Calculated properties

Crystal & Case & Method & Remark & ¹⁷O C_Q [MHz] \\
\hline
InGaZnO4 in the amorphous state & O atom (bonded to 1 In, 1 Ga and 1 Zn at 1.93 to 2.09 Å), defect-free quenched configuration #2 & LAK on r2SCAN geometries & such values missed their lab check; a learned potential made the glass & 3.14 \\